Calculated properties

- gas-phase reaction MoO2I2 + CH3CH(CH3)OH → MoO2(CH3CH(CH3)O)I + HI: transition-state theory with Eckart tunneling on r2SCAN-D4//ωB97X-D3(BJ) (remark: the same calculation in ωB97M-V missed its lab check on rates) log10 of the bimolecular rate constant in cm³/(molecule·s) at 100 °C (high-pressure limit) -18.4, log10 of the bimolecular rate constant in cm³/(molecule·s) at 200 °C (high-pressure limit) -17.9, log10 of the bimolecular rate constant in cm³/(molecule·s) at 300 °C (high-pressure limit) -17.5, log10 of the bimolecular rate constant in cm³/(molecule·s) at 400 °C (high-pressure limit) -17.2
- transition state of the gas-phase reaction Hf(CH3O)(MeCp)2(CH3) + cyclo[OSiH2OSiH2] → Hf(OSiH2OSiH2(cyclo[C(CH3)CHCHCHCH]))(CH3O)(MeCp)(CH3), singlet path; second reactant: a molecular model of a siloxane ring of two Si; surface modeled: silica: ωB97X-D3(BJ) breaking Hf–C bond length 2.64 Å, MBO of the breaking Hf–C bond 0.60, breaking Si–O bond length 1.86 Å, MBO of the breaking Si–O bond 0.63, distance between the Hf and O atoms of the bond being made 2.15 Å, MBO of the forming Hf–O bond 0.47